1. (11-20) AuBa2P surface [R-3m], film thickness 4.6 Å: DFT-r2SCAN calculated energy band gap 1.33 eV
2. L12 GeNi3 [Pm-3m], Li-for-Ge substitution (Li_Ge), 1 in every 8 substituted: r2SCAN+rVV10 ΔE_sub 1.38 eV